DFT results

We ran r2SCAN on K6Au2Si3Ge5 (Pm) and found that its energy of mixing from K3AuGe4 and K3AuSi4 in the Pmmn structure is 5.301 meV/atom.